We ran r2SCAN+rVV10 on C22H26CdN4O6 (space group C2) and found that its field gradient Vzz (Cd) is 7.70 ×10²¹ V/m² and its field gradient's asymmetry (Cd) is 0.41.
We ran r2SCAN on CsKSnO₃ (space group Cmcm) and found that its field gradient Vzz (Cs) is 13.5 ×10²¹ V/m², its field gradient's asymmetry (Cs) is 0.51, its quadrupole coupling size (Cs) is 1.12 MHz, its highest NQR line (Cs) is 0.234 MHz, its field gradient Vzz (K) is -1.92 ×10²¹ V/m² and its field gradient's asymmetry (K) is 0.97.
We ran r2SCAN on NbV₅Ga₂ (space group Pbam) and found that its field gradient Vzz (Nb) is 5.01 ×10²¹ V/m², its field gradient's asymmetry (Nb) is 0.60, its quadrupole coupling size (Nb) is 38.8 MHz, its highest NQR line (Nb) is 6.26 MHz, its field gradient Vzz (Ga) is 2.06 ×10²¹ V/m² and its field gradient's asymmetry (Ga) is 0.18.
When Mg₂Rh₅PdB₂ (space group P4/mbm) is calculated with r2SCAN, the field gradient Vzz (Mg) is -0.35 ×10²¹ V/m², the field gradient's asymmetry (Mg) is 0.09, the quadrupole coupling size (Mg) is 1.68 MHz, the highest NQR line (Mg) is 0.503 MHz, the field gradient Vzz (Pd) is 3.74 ×10²¹ V/m² and the field gradient's asymmetry (Pd) is 0.00.
We ran r2SCAN+rVV10 on NaGaHfBr6 (space group P-31c) and found that its field gradient Vzz (Na) is 0.161 ×10²¹ V/m², its field gradient's asymmetry (Na) is 0.00, its quadrupole coupling size (Na) is 0.405 MHz, its highest NQR line (Na) is 0.202 MHz, its field gradient Vzz (Ga) is 0.169 ×10²¹ V/m² and its field gradient's asymmetry (Ga) is 0.00.
We ran r2SCAN on MoMn₂GaN (space group P4/mmm) and found that its field gradient Vzz (Mo) is -14.8 ×10²¹ V/m², its field gradient's asymmetry (Mo) is 0.01, its quadrupole coupling size (Mo) is 7.87 MHz, its highest NQR line (Mo) is 2.36 MHz, its field gradient Vzz (Mn) is -6.59 ×10²¹ V/m² and its field gradient's asymmetry (Mn) is 0.24.
When Na3IO4 (space group Pmn21) is calculated with r2SCAN, the field gradient Vzz (I) is -45.0 ×10²¹ V/m², the field gradient's asymmetry (I) is 0.26, the quadrupole coupling size (I) is 749 MHz and the highest NQR line (I) is 222 MHz.
We ran r2SCAN on Cr₂RhPt (space group I4̄m2) and found that its field gradient Vzz (Rh) is -4.55 ×10²¹ V/m² and its field gradient's asymmetry (Rh) is 0.36.
When TiNb₅C₅ (space group C2/m) is calculated with r2SCAN, the field gradient Vzz (Ti) is -1.74 ×10²¹ V/m², the field gradient's asymmetry (Ti) is 0.94, the quadrupole coupling size (Ti) is 10.4 MHz and the highest NQR line (Ti) is 2.02 MHz.
We ran r2SCAN+rVV10 on C₁₃H₆F₅N (space group P1̄) and found that its field gradient Vzz (N) is -9.83 ×10²¹ V/m², its field gradient's asymmetry (N) is 0.32, its quadrupole coupling size (N) is 4.86 MHz and its highest NQR line (N) is 4.04 MHz.
We ran r2SCAN on BaMg9Zn3 (space group C2/m) and found that its field gradient Vzz (Ba) is 1.99 ×10²¹ V/m², its field gradient's asymmetry (Ba) is 0.84, its quadrupole coupling size (Ba) is 11.3 MHz and its highest NQR line (Ba) is 6.30 MHz.
We ran r2SCAN on BaYbZn₂Sn₂ (space group P3̄m1) and found that its field gradient Vzz (Ba) is -2.93 ×10²¹ V/m², its field gradient's asymmetry (Ba) is 0.00, its quadrupole coupling size (Ba) is 16.7 MHz, its highest NQR line (Ba) is 8.37 MHz, its field gradient Vzz (Zn) is 6.53 ×10²¹ V/m² and its field gradient's asymmetry (Zn) is 0.00.
When Cs₂PtNpO₆ (space group I4/mmm) is calculated with r2SCAN, the field gradient Vzz (Cs) is 1.64 ×10²¹ V/m², the field gradient's asymmetry (Cs) is 0.52, the quadrupole coupling size (Cs) is 0.136 MHz and the highest NQR line (Cs) is 0.028 MHz.
When Ba2Ni4CuSi4 (space group C2/m) is calculated with r2SCAN, the field gradient Vzz (Ba) is -7.97 ×10²¹ V/m², the field gradient's asymmetry (Ba) is 0.36, the quadrupole coupling size (Ba) is 45.5 MHz, the highest NQR line (Ba) is 23.2 MHz, the field gradient Vzz (Cu) is -2.76 ×10²¹ V/m² and the field gradient's asymmetry (Cu) is 0.81.
When MgPdAu (space group P6₃/mmc) is calculated with r2SCAN, the field gradient Vzz (Mg) is 1.28 ×10²¹ V/m², the field gradient's asymmetry (Mg) is 0.00, the quadrupole coupling size (Mg) is 6.16 MHz, the highest NQR line (Mg) is 1.85 MHz, the field gradient Vzz (Pd) is -5.71 ×10²¹ V/m² and the field gradient's asymmetry (Pd) is 0.00.
When ordered Cs₀.₅Li₀.₅Cl (space group P4/nmm) is calculated with r2SCAN+rVV10, the field gradient Vzz (Cs) is 3.85 ×10²¹ V/m², the field gradient's asymmetry (Cs) is 0.00, the quadrupole coupling size (Cs) is 0.319 MHz, the highest NQR line (Cs) is 0.068 MHz, the field gradient Vzz (Li) is -0.006 ×10²¹ V/m² and the field gradient's asymmetry (Li) is 0.00.